Computed values

GaInCu4TiSc (P4/mmm, no. 123)
functional: r²SCAN
remark: doubtful: it includes the strain energy of another functional's geometry
enthalpy of mixing ΔH_mix from the P4/mmm end members ScTiCu4In2 and ScTiCu4Ga2: 28.66 meV per atom